La3Cu2In9 [Immm] by DFT (r2SCAN) => lanthanum 5d occupation number per atom 2.2, occupied La 5d band center relative to the Fermi level -1.98 eV, lanthanum 4f occupation number per atom 0.1, occupied La 4f band center relative to the Fermi level -1.48 eV, copper 3d occupation number per atom 9.7, occupied Cu 3d band center relative to the Fermi level -3.08 eV
BaHo2Te4 [Pnma, #62] by r2SCAN+rVV10 => ΔHf -1.83 eV/atom
Zr2RhGa8 [P4/mmm, #123] by DFT (r2SCAN) => real relative permittivity (n² − k²) at 633 nm -0.87, Im(ε) at 633 nm 22
PbLu2S4 [Pnma, #62] by r2SCAN shifted to the HSE06 gap => long-wavelength index of refraction 2.65, optical dielectric constant 7.04, 589 nm refractive index 2.84, birefringence in the long-wavelength limit 0.017, birefringence Δn at 589 nm 0.013, V-number 12